α-cristobalite SiO2(101) at a single-silanol coverage of 4.9 groups/nm², etch step (*O)3Ge(OH) + HF(g) + H2O(g) → (*O)3GeF + H2O(g) + H2O(g) (HF replacing OH, with H2O as the proton's relay; Ge in place of the reacting Si atom), lateral cell size: 1.63 nm² by HSE06-D3(BJ)//r2SCAN+rVV10 with a ωB97M-V cluster correction (remark: not checked against measurements) => co-adsorption energy of both molecules before reaction (negative if bound) -1.21 eV, reaction energy (from the separated reactants to the separated products) -0.10 eV, reaction energy (from the separated reactants to the adsorbed products, before desorption) -1.12 eV, desorption energy of both gaseous products 1.02 eV
H-terminated Si(111) (one H per surface Si atom), etch step (*Si)GeH3 + HF(g) + H2O(g) → *SiH + GeH3F(g) + H2O(g) (HF breaking the last Ge-Si back bond, with H2O as the proton's relay), lateral cell size: 1.15 nm² by HSE06-D3(BJ)//r2SCAN+rVV10 with a CCSD(T) cluster correction (remark: not checked against measurements) => co-adsorption energy of both molecules before reaction (negative if bound) -0.59 eV, reaction energy (from the separated reactants to the separated products) 0.08 eV, reaction energy (from the separated reactants to the adsorbed products, before desorption) -0.41 eV, desorption energy of both gaseous products 0.49 eV
a-Si3N4 surface model with 4.3 NH2 sites and 4.3 NH sites per nm², etch step (*N)3Si(NH2) + HF(g) + H2O(g) → (*N)3SiF + H2O(g) + NH3(g) (HF replacing NH2, with H2O as the proton's relay), at the Si atom initially coordinated to four N atoms at 1.73, 1.73, 1.79 and 1.79 Å, breaking the 1.73 Å bond, 1.16 nm² supercell by r2SCAN+rVV10 (remark: not checked against measurements; one patch of a glass that a learned potential made; one site of one small amorphous model; the surface is metastable, as it has a lower form) => co-adsorption energy of both molecules before reaction (negative if bound) -1.74 eV